Calculated properties

HgZnSeTe in R3m
functional: PET-OMat-S (machine-learned potential)
E_f: -0.3 eV atom⁻¹

LaScGe2 in Amm2
functional: DFT-r2SCAN
E_f: -0.8 eV atom⁻¹

MnCaSe2 in R-3m
functional: AM05
remark: not the ground state; doubtful: it includes the strain energy of another functional's geometry
E_f: -1.1 eV atom⁻¹

AlPt2Zn2Ga2 in R-3m
functional: DFT-HSE06
remark: doubtful: it includes the strain energy of another functional's geometry
E_f: -0.5 eV atom⁻¹

PbGe6Si in P3m1
functional: PET-MAD-S 1.6 (machine-learned potential)
E_f: 0.1 eV atom⁻¹

BaPt4Al in F-43m
functional: r²SCAN+SOC
E_f: -0.4 eV atom⁻¹

InGaAl3Sb5 in R3m
functional: optB88-vdW
remark: doubtful: it includes the strain energy of another functional's geometry
E_f: -0.2 eV atom⁻¹

HfZr2VN4 in P3m1
functional: DFT-r2SCAN
E_f: -1.6 eV atom⁻¹

MgTl2ZnF6 in Fm-3m
functional: DFT-HSE06
E_f: -2.6 eV atom⁻¹

SiTe2 in I-42d
functional: DFT-PBEsol
E_f: 0.0 eV atom⁻¹

Ca2Pd3Ag in R-3m
functional: DFT-r2SCAN
E_f: -0.6 eV atom⁻¹

NbTiGe in I4/mmm
functional: MS-PBEl
E_f: -0.6 eV atom⁻¹